Computed values

ωB97M-V//ωB97X-D3(BJ) predicts that the gas-phase dissociative ionization e⁻ + Rh(acac)(chd) → Rh(acac)⁺ + chd + 2 e⁻ (acac: acetylacetonato, chd: 1,3-cyclohexadiene) (remark: not checked against measurements) has a thermodynamic energy threshold E_thr at 0 K of 9.93 eV.